BiCsSSe in R3m, ε_biax = -0.8% in the (0001) plane by GGA-PBEsol → energy difference ΔE with respect to the unstrained lattice 0.807 meV per atom, average of the two in-plane principal stresses (tension taken as positive) -0.522 GPa